Calculated properties

We ran PBE0-D3(BJ)/SMD//B3LYP-D4 on the aqueous cleavage of the Si-O bond of Si(OH)3-OCH3 (a cluster model of deposited SiO2) by water (helped by H3PO4) (explicit solvation by 3 further H2O, 1 mol dm⁻³ etchant, by an associative mechanism) (remark: this method missed its lab check; in ωB97M-V/SMD it lies below a neighboring minimum, so is no barrier from that side) and found that its Gibbs energy of the second transition state relative to the separated reactants (Si-O breaks and H transfer, 25 °C) is 61.0 kJ/mol.